First-principles data

| crystal | system | method | remark | oxygen-17 quadrupolar coupling C_Q [MHz] |
|---|---|---|---|---|
| amorphous InGaZnO4 | O atom (bonded to 2 In, 1 Ga and 1 Zn; 2.62 Å from the defect) at interstitial H (charge -1; as a hydroxyl; nearest metals Zn at 2.4 Å, Ga at 2.4 Å, Zn at 2.5 Å, In at 2.7 Å and In at 2.8 Å) | LAK on r²SCAN geometries | such values missed their lab check; a learned potential made the glass; metals trap two of the electrons, and in HSE06 such forms are almost never as stable as charge +1 | 2.58 |